{"compound": "Hf2NiAsP", "space_group": "P63/mmc", "method": "GGA-PBEsol", "remark": "without LO-TO splitting", "top optical phonon [cm-1]": 430}
{"compound": "NiS6F2", "space_group": "C2/m", "system": "Co(Ni), site fraction 1/4", "method": "r2SCAN+rVV10", "remark": "not the ground state", "substitution energy [eV]": -0.02}
{"compound": "(11-20)-oriented TiVMo2N4 surface", "space_group": "P3m1", "system": "7.0 Å thin film", "method": "HSEsol+SOC", "density of states within about 0.2 eV of the Fermi level [states/eV per atom]": 0.259}
{"compound": "KBa2BiO5", "space_group": "Immm", "method": "HISS+SOC", "mean electron mass [m_e]": 0.70}
{"compound": "Sr2CaO3", "space_group": "P-3m1", "method": "r2SCAN+D4", "hole mass (harmonic mean over directions) [m_e]": 0.892}
{"compound": "Sn2Si9C", "space_group": "P3m1", "system": "V(Sn)^0 (next to 4 Si), 36-atom host supercell, chemical potentials taken from the elemental phases", "method": "PET-OMAD-S (machine-learned potential)", "defect formation energy [eV]": 1.10}
{"compound": "CoPt5", "space_group": "P4/mmm", "system": "(101) surface, 10.6 Å film", "method": "r²SCAN", "work function [eV]": 5.15}
{"compound": "CoRu5Ni6Cu3", "space_group": "P31m", "method": "r²SCAN", "remark": "doubtful: it includes the strain energy of another functional's geometry", "energy of formation [eV/atom]": 0.12}
{"compound": "ZrTaSnSe6", "space_group": "Cm", "system": "sheet, 1 layer", "method": "rVV10", "cleavage energy [J/m2]": 0.41}
{"compound": "Co3In2O8", "space_group": "C2/m", "system": "(110) surface, 9.9 Å film", "method": "r²SCAN", "density of states within about 0.2 eV of the Fermi level [states/eV per atom]": 0.328, "spin polarisation near the Fermi level [%]": -24.82, "largest spin moment on one atom [μB]": 1.904}
{"compound": "I", "space_group": "C2", "system": "neutral I vacancy (site 3 of 4), 24-atom cell", "method": "r2SCAN+D3(BJ)", "mean outward shift of the defect site's first shell of neighbours [Å]": -0.390, "largest shift of a host atom [Å]": 0.466}
{"compound": "Sc4NiCu3", "space_group": "P4/mmm", "system": "(110) surface, 9.0 Å film", "method": "HISS", "density of states within about 0.2 eV of the Fermi level [states/eV per atom]": 0.592}